First-principles data

formula  symmetry  functional  result
Ti2NbIn  Cmcm  r2SCAN meta-GGA  mean Bader charge (Ti) 0.90 e; mean Bader charge (Nb) -0.53 e; mean Bader charge (In) -1.26 e
Zr2TiNi2Pd2As4  Pm  r2SCAN meta-GGA  mean Bader charge (Zr) 1.63 e; mean Bader charge (Ti) 1.45 e; mean Bader charge (Ni) -0.14 e; mean Bader charge (Pd) -0.47 e; mean Bader charge (As) -0.87 e
LaNpN3  Imma  r2SCAN meta-GGA  mean Bader charge (La) 1.98 e; mean Bader charge (Np) 2.34 e; mean Bader charge (N) -1.44 e
PbAcO2I  P21/m  r2SCAN+rVV10  mean Bader charge (Pb) 1.28 e; mean Bader charge (Ac) 2.19 e; mean Bader charge (O) -1.36 e; mean Bader charge (I) -0.75 e
Ag2CdGeS4  I-42m  r2SCAN meta-GGA  mean Bader charge (Ag) 0.44 e; mean Bader charge (Cd) 0.97 e; mean Bader charge (Ge) 1.43 e; mean Bader charge (S) -0.82 e
Sc4OsCu2Ga  R-3m  r2SCAN meta-GGA  mean Bader charge (Sc) 1.50 e; mean Bader charge (Os) -2.36 e; mean Bader charge (Cu) -1.06 e; mean Bader charge (Ga) -1.52 e
Cu2VO4(OH)  P212121  r2SCAN+U  mean Bader charge (Cu) 1.30 e; mean Bader charge (V) 2.29 e; mean Bader charge (O) -1.10 e; mean Bader charge (H) 0.63 e
Fe2Sb  P4/nmm  r2SCAN meta-GGA  mean Bader charge (Fe) 0.16 e; mean Bader charge (Sb) -0.32 e